tetragonal PbClF(001)/tetragonal CdZnTe2(001) [zincblende (100)] interface / r²SCAN+rVV10 with HSE06 band edges / valence offset (film less substrate) -3.45 eV
P-1 In4Sn3O12(01-1) on Cmcm SnSe(111) / r²SCAN+rVV10 with HSE06 band edges / valence offset (film less substrate) -3.29 eV / conduction offset (film less substrate) -0.99 eV
P-3m1 La2O2Se(0001) on I41/a SrWO4(101) / r²SCAN+rVV10 with HSE06 band edges / valence offset (film less substrate) 2.80 eV / conduction offset (film less substrate) 0.12 eV
anti-Ruddlesden-Popper Ca4P2O(001)/tetragonal Ba2ZnN2(001) interface / r²SCAN+rVV10 with HSE06 band edges / valence offset (film less substrate) -0.07 eV / conduction offset (film less substrate) 0.78 eV
R3c LiTaO3(11-20) on Fm-3m MgS(100) / r²SCAN+rVV10 with HSE06 band edges / valence offset (film less substrate) -3.04 eV / conduction offset (film less substrate) -1.63 eV
half-Heusler LiAlGe(110)/tetragonal ThOSe(001) interface / r²SCAN+rVV10 with HSE06 band edges / valence offset (film less substrate) 1.49 eV / conduction offset (film less substrate) 0.51 eV
trigonal CaZn2P2(0001)/cubic OsSi(100) interface / r²SCAN+rVV10 with HSE06 band edges / valence offset (film less substrate) -0.24 eV / conduction offset (film less substrate) 0.46 eV
rock-salt CdO(100)/monoclinic YTaO4(11-1) interface / r²SCAN+rVV10 with HSE06 band edges / valence offset (film less substrate) 0.71 eV / conduction offset (film less substrate) -4.04 eV
hexagonal InN(11-20)/orthorhombic InGaN2(100) [wurtzite (11-20)] interface / r²SCAN+rVV10 with HSE06 band edges / valence offset (film less substrate) 0.07 eV / conduction offset (film less substrate) -0.84 eV
cubic Ge(111)/β-Mg2Si(111) interface / r²SCAN+rVV10 with HSE06 band edges / valence offset (film less substrate) 0.51 eV / conduction offset (film less substrate) 0.64 eV
tetragonal CdGeAs2(100)/tetragonal InGaAs2(001) [zincblende (100)] interface, coincidence cell 3 / r²SCAN+rVV10 with dielectric-dependent hybrid r²SCAN band edges (remark: not checked against measurements) / valence offset (film less substrate) 0.01 eV / conduction offset (film less substrate) -0.12 eV
P-4m2 AlInAs2(100) [zincblende (110)] on Fd-3m Ge(110) / r²SCAN+rVV10 (remark: not checked against measurements) / valence offset (film less substrate) -0.76 eV / conduction offset (film less substrate) 0.01 eV
tetragonal AlInP2(001) [zincblende (100)]/zinc-blende BeTe(100) interface, coincidence cell 2 / r²SCAN+rVV10 with HSE06 band edges (remark: not checked against measurements) / valence offset (film less substrate) -0.79 eV / conduction offset (film less substrate) -0.98 eV
orthorhombic Al4CO4(110)/orthorhombic YAlO3(110) interface / r²SCAN+rVV10 with HSE06 band edges / valence offset (film less substrate) 0.26 eV / conduction offset (film less substrate) -1.89 eV
Pnma LaInO3(001) on R-3m Ba2NF(10-14) / r²SCAN+rVV10 with HSE06 band edges / valence offset (film less substrate) -2.01 eV / conduction offset (film less substrate) 0.50 eV
R-3m CaGa2As2(10-14) on P21212 As2SO6(001) / r²SCAN+rVV10 with HSE06 band edges / valence offset (film less substrate) 5.02 eV / conduction offset (film less substrate) -0.30 eV
tetragonal AgAlSe2(110)/tetragonal AgGaSe2(110) interface, coincidence cell 2 / r²SCAN+rVV10 with HSE06 band edges (remark: not checked against measurements) / valence offset (film less substrate) -0.32 eV / conduction offset (film less substrate) 0.61 eV
cubic NaF(100)/tetragonal Na2HgO2(110) interface / r²SCAN+rVV10 with HSE06 band edges / valence offset (film less substrate) -3.11 eV / conduction offset (film less substrate) 2.94 eV
cubic AlAs(110)/tetragonal CdSnP2(110) interface / r²SCAN+rVV10 (remark: not checked against measurements) / valence offset (film less substrate) -0.27 eV / conduction offset (film less substrate) 0.57 eV
monoclinic ZnAs2(100)/rhombohedral NaInS2(10-14) interface / r²SCAN+rVV10 with HSE06 band edges / valence offset (film less substrate) 1.92 eV / conduction offset (film less substrate) -0.01 eV
C2/m As2Te3(100) on P4mm PbTiO3(100) / r²SCAN+rVV10 with HSE06 band edges / valence offset (film less substrate) 0.86 eV / conduction offset (film less substrate) -1.34 eV
zinc-blende BeTe(110)/cubic ZnGa2O4(110) interface / r²SCAN+rVV10 with HSE06 band edges / valence offset (film less substrate) 3.02 eV / conduction offset (film less substrate) 0.98 eV
P63/mmc BaNiO3(10-10) on R-3m Al4C3(0001) / r²SCAN+rVV10 with HSE06 band edges / valence offset (film less substrate) -1.97 eV / conduction offset (film less substrate) -0.91 eV
cubic HfO2(110)/orthorhombic Ge2ON2(110) interface / r²SCAN+rVV10 with HSE06 band edges / valence offset (film less substrate) -0.72 eV / conduction offset (film less substrate) 0.25 eV
trigonal SrMg2As2(0001)/orthorhombic In4Te3(100) interface / r²SCAN+rVV10 with HSE06 band edges / valence offset (film less substrate) -0.55 eV / conduction offset (film less substrate) 0.84 eV
rock-salt TbN(100)/cubic GaSb(110) interface / r²SCAN+rVV10 with HSE06 band edges (remark: 4f levels left out) / valence offset (film less substrate) -0.82 eV / conduction offset (film less substrate) -0.71 eV
orthorhombic GeSe(100)/hexagonal BeO(10-10) interface / r²SCAN+rVV10 with HSE06 band edges / valence offset (film less substrate) 3.37 eV / conduction offset (film less substrate) -4.89 eV
Fm-3m PbS(111) on P63mc CdS(0001)A / r²SCAN+rVV10 with dielectric-dependent hybrid r²SCAN band edges (remark: this method missed its lab check) / valence offset (film less substrate) 1.95 eV / conduction offset (film less substrate) -0.25 eV
C-type Lu2O3(110)/rhombohedral BaSnF6(01-12) interface / r²SCAN+rVV10 with HSE06 band edges / valence offset (film less substrate) 3.22 eV / conduction offset (film less substrate) 1.19 eV
trigonal SrZn2As2(0001)/cubic GeTe(111) interface / r²SCAN+rVV10 with HSE06 band edges / valence offset (film less substrate) -0.18 eV / conduction offset (film less substrate) 0.63 eV
tetragonal Sr3SiO5(101)/monoclinic V2O5(001) interface / r²SCAN+rVV10 with HSE06 band edges / valence offset (film less substrate) 1.66 eV / conduction offset (film less substrate) 4.44 eV
cubic ZnSe(100)/chalcopyrite MgGeP2(001) interface / r²SCAN+rVV10 (remark: not checked against measurements) / valence offset (film less substrate) 0.18 eV / conduction offset (film less substrate) 0.27 eV